Simulation summary

DFT (r2SCAN) predicts that Sc₄Se₃N (Pm3̄m) (remark: doubtful: it includes the strain energy of another functional's geometry) has a formation energy referenced to the Fm3̄m phases of ScSe and ScN of 352.5 meV per atom.

DFT-PBE gives Sc₂SeN (P4/mmm) (remark: doubtful: the cell and its end members may not have kept one structure) a formation energy referenced to the Fm3̄m phases of ScSe and ScN of 505.2 meV per atom.

DFT-PBE predicts that Sc₄SeN₃ (Pm3̄m) (remark: doubtful: the cell and its end members may not have kept one structure) has a formation energy referenced to the Fm3̄m phases of ScSe and ScN of 428.7 meV per atom.